DFT results

TASK run on O-vacancy defect near the interface of an amorphous La2O3 film on amorphous SiO2, 6.1 Å into the amorphous La2O3 from interface 1 (remark: one site in one model; shallow levels aren't counted; a nearby site is lower; a lower state of another sort isn't counted; includes a wider rearrangement of the stack; a lower structure may be missing) finished: stable charge state q at EF = EV (amorphous La2O3) = 2 e, equilibrium defect charge in the n-type limit, EF = EC of amorphous La2O3 = -1 e